r2SCAN+SOC run on ordered Hf0.5Ti2.5N2 (space group No. 2), neutral Ti monovacancy (site 3 of 3), 30-atom cell finished: average DOS within approximately ±0.4 eV of the Fermi level = 0.526 states/eV per atom